DFT results

the transition state of the gas-phase protolysis MoHCl4 + H2 → MoH2Cl3 + HCl, doublet path by ωB97X-D3(BJ) => r_Mo–Cl (breaking bond) 2.52 angstrom, order of the breaking molybdenum-chlorine bond from Mayer analysis 0.66, H···H distance (breaking bond) 0.98 angstrom, MBO(H–H) for the bond being broken 0.36, Mo···H separation in the nascent bond 1.78 angstrom, BO_Mayer(Mo–H) of the forming bond 0.54
reactant complex of the gas-phase protolysis MoCp2Cl2 + CH3OH → Mo(CH3O)Cp2Cl + HCl, S = 0 by ωB97X-D3(BJ) => interatomic distance R(Mo-Cl) for the bond cleaved during the reaction 2.46 angstrom, Mayer bond order (MBO) of the Mo–Cl bond cleaved during the reaction 0.83, interatomic distance R(H-O) for the bond cleaved during the reaction 0.98 angstrom, Mayer bond order (MBO) of the H–O bond cleaved during the reaction 0.91, r(Mo–O) for the bond made in the reaction 3.80 angstrom, Mo–O Mayer BO (bond made in the reaction) 0.00
the reactant complex of the gas-phase protolysis MoO2Cl2 + CH3SH → MoO2(CH3S)Cl + HCl, singlet by ωB97X-D3(BJ) => interatomic distance R(Mo-Cl) for the bond cleaved during the reaction 2.33 angstrom, Mayer bond order (MBO) of the Mo–Cl bond cleaved during the reaction 0.89, interatomic distance R(H-S) for the bond cleaved during the reaction 1.34 angstrom, Mayer bond order (MBO) of the H–S bond cleaved during the reaction 0.95, r(Mo–S) for the bond made in the reaction 2.62 angstrom, Mo–S Mayer BO (bond made in the reaction) 0.54